Simulation summary

[HSE06-D3(BJ)//r2SCAN+rVV10] α-cristobalite SiO2(101) with a surface NH2 density of 4.9 nm⁻², etch step (*O)3Si(NH2) + HF(g) → (*O)3SiF + NH3(g) (HF replacing NH2, with a neighbouring group of the surface as the proton's relay), A_cell = 1.63 nm² (remark: the surface is metastable, as it has a lower form): calculated energy gap E_g of the thin slab with its surface states prior to the reaction = 6.05 eV, pre-reaction highest occupied energy level of the slab with respect to vacuum = -6.70 eV, energy of the lowest unoccupied state of the initial slab, referenced to vacuum = -0.64 eV, calculated post-step slab gap (thin slab, incl. surface states, free of gaseous products) = 5.93 eV, highest occupied orbital energy ε_HOMO of the slab relative to E_vac (post-step, any volatile product removed) = -6.66 eV, lowest unoccupied eigenvalue of the reacted slab, referenced to the vacuum level, with no gas-phase products present = -0.72 eV